Computed values

Calculations on orthorhombic InS [Pnnm] with Boltzmann equation in r²SCAN+rVV10 yield a proportion of κL due to wave-like phonon tunnelling at room temperature (Boltzmann equation, r2SCAN) of 1.68 %, a κL anisotropy (max/min) at room temperature from the r²SCAN phonon BTE of 2.36, a smallest eigenvalue of the κL tensor at room temperature (r2SCAN-BTE) of 3.58 W/m-K, an average phonon linewidth-to-frequency ratio at room temperature from the Boltzmann transport equation with r2SCAN of 1.90 % and a mean phonon thermal conductivity κph at room temperature calculated using r2SCAN with van der Waals corrections of 5.95 W/m-K.

With DFT (r2SCAN), we obtain for Sc2HfN3 [Immm] a volume of 11.4 Å³/atom.

Calculations on Pt2CdZn [P4/mmm] with linear response in r²SCAN yield a dimensionless e-ph coupling constant of 0.15.

With phonons alone in r²SCAN, at 300 K, we obtain for Heusler ScCu2Ga [Fm-3m] a r2SCAN electron mean free path at room temperature, including any spin-orbit correction of 8.1 nm and a r2SCAN electron-phonon resistivity at room temperature, SOC-corrected where applicable of 17.49 micro-ohm cm.